{"formula": "reduced-density amorphous InGaZnO₄ (ρ = 5.53 g cm⁻³)", "case": "O atom (bonded to 4 In; 3.57 Å from the defect) at interstitial H (charge -1; as a hydroxyl; nearest metals In at 2.6 Å, In at 2.7 Å, In at 2.9 Å, Ga at 3.1 Å and In at 3.3 Å)", "xc": "HSE06 on r2SCAN geometries", "remark": "such values missed their lab check; a learned potential made the glass; metals trap two of the electrons, and in HSE06 such forms are almost never as stable as charge +1", "nuclear quadrupole coupling constant C_Q of ¹⁷O [MHz]": 3.96}